Simulation summary

compound; symmetry; method; density of states N(E) averaged over approximately EF ± 0.2 eV [states/eV per atom]
ZrGa₆; Fm3̄m, no. 225; WC; 0.458